DFT results

With r2SCAN on HSE06 geometries, we obtain for the carbon-yttrium pair (CO–YHf) in polar orthorhombic HfO2 (Pca21) (charge 0, spin 1/2, on the O site with 4 Hf at a mean 2.18 Å, about C1 symmetry, nucleus: Hf with 6 O at 2.06 to 2.24 Å and 1 C at 2.38 Å, 2.38 Å from the atom with the most spin) (remark: the electron may be partly the host's own; the isotropic part lacks core polarization) an isotropic ¹⁷⁷Hf hyperfine coupling a of 65.5 MHz and an axial ¹⁷⁷Hf hyperfine coupling b (A∥ = a + 2b) of 6.41 MHz.